First-principles data

| Formula | Space group | Theory | Volume [Å³/atom] |
|---|---|---|---|
| monoclinic NbHfPt2S8 | C2/m, no. 12 | rVV10 | 20 |